PBEsol run on cesium rubidium palladium selenide CsRbPdSe2 (Imm2), (010) surface plane, 19.0 Å thin film finished: surface energy σ = 0.40 J/m2
BLYP run on Mg-Sc-Ni compound Mg3ScNi4 (P4/mmm), (110) surface plane, 6.5 Å thin film (remark: doubtful: it includes the strain energy of another functional's geometry) finished: surface energy σ = 1.14 J/m2
r2SCAN+rVV10 run on Y-Ir-Ni-Al compound Y3IrNi2Al3 (P-62m), (10-10) surface plane, 6.0 Å thin film finished: surface energy σ = 1.70 J/m2
optB88-vdW run on (010)-oriented BiCa2MgSb surface (Cmc21), 8.7 Å thin film (remark: doubtful: it includes the strain energy of another functional's geometry) finished: surface energy σ = 0.72 J/m2
r2SCAN run on indium palladium antimonide InPd4Sb3 (Imm2), (100) surface plane, 8.1 Å thin film finished: surface energy σ = 0.92 J/m2
PET-MAD-S 1.6 (machine-learned potential) run on (11-20)-oriented CsLaSTe surface (R3m), 6.7 Å thin film finished: surface energy σ = 0.55 J/m2
PBEsol run on lanthanum nickel silicide La2Ni3Si2 (C2/m), (001) surface plane, 5.9 Å thin film finished: surface energy σ = 1.60 J/m2
r2SCAN+rVV10 run on NbNi2Sn (Fm-3m), (110) surface, 8.7 Å film finished: surface energy σ = 1.71 J/m2
PET-OMAD-S (machine-learned potential) run on strontium copper rhodium antimonide SrCuRhSb2 (P4/nmm), (100) surface plane, 6.8 Å thin film finished: surface energy σ = 0.74 J/m2
PBEsol run on Mn-Au-Sn compound MnAu2Sn6 (Immm), (001) surface plane, 14.3 Å thin film finished: surface energy σ = 0.54 J/m2
PBEsol run on beryllium mercury telluride BeHg4Te5 (Cm), (010) surface plane, 8.9 Å thin film finished: surface energy σ = 0.18 J/m2
HISS run on (010)-oriented BiNSr2Zn surface (P21/m), 6.3 Å thin film (remark: doubtful: it includes the strain energy of another functional's geometry) finished: surface energy σ = 0.76 J/m2
r2SCAN run on Ru4CoAl5 (P4/mmm), (110) surface, 4.2 Å film finished: surface energy σ = 2.46 J/m2
rev-vdW-DF2 run on lanthanum gallium antimonide La4GaSb (C2/c), (100) surface plane, 12.3 Å thin film (remark: doubtful: it includes the strain energy of another functional's geometry) finished: surface energy σ = 1.11 J/m2
r2SCAN run on YTaN2 (Pnma), (010) surface, 8.0 Å film finished: surface energy σ = 2.10 J/m2
AM05 run on La-Y-Ga compound La4YGa5 (P4/mmm), (110) surface plane, 5.2 Å thin film (remark: doubtful: it includes the strain energy of another functional's geometry) finished: surface energy σ = 0.99 J/m2
PBEsol run on lutetium yttrium oxide LuYO4 (Cm), (010) surface plane, 9.1 Å thin film finished: surface energy σ = 1.45 J/m2
PET-OMat-S (machine-learned potential) run on CoCuSn2 (P-3m1), (10-10) surface, 13.8 Å film finished: surface energy σ = 0.93 J/m2
optPBE-vdW run on Co-Pt compound CoPt2 (Cmcm), (001) surface plane, 3.8 Å thin film (remark: doubtful: it includes the strain energy of another functional's geometry) finished: surface energy σ = 2.11 J/m2
r2SCAN run on Ti4AuZnC2 (P-6m2), (11-20) surface, 6.1 Å film finished: surface energy σ = 2.12 J/m2
MS-B86bl run on Ir-Pt compound Ir2Pt (I4/mmm), (100) surface plane, 8.2 Å thin film (remark: doubtful: it includes the strain energy of another functional's geometry) finished: surface energy σ = 2.81 J/m2
r2SCAN run on (100)-oriented TlSe-type GaInTe2 surface, 8.3 Å thin film finished: surface energy σ = 0.16 J/m2
PBEsol run on (110)-oriented Ba3N2OZn surface (P4/mmm), 5.7 Å thin film finished: surface energy σ = 0.32 J/m2
HISS run on (11-20)-oriented C2Hf3N2Zr surface (R3m), 4.8 Å thin film (remark: doubtful: it includes the strain energy of another functional's geometry) finished: surface energy σ = 3.79 J/m2